- single oxygen vacancy with an added NH unit near the amorphous HfO<sub>2</sub>/amorphous In<sub>2</sub>O<sub>3</sub> heterointerface, distance from interface 1 into the amorphous HfO<sub>2</sub>: 2.0 Å: HISS (remark: one site in one model; shallow levels aren't counted; the passivant doesn't stay bonded at the defect; the defect moves or rebonds away from this site; a nearby site is lower; a lower state of another sort isn't counted; includes a wider rearrangement of the stack; a more oxidized form may be more stable) stable charge with the Fermi level at the VBM of amorphous In2O3 6 e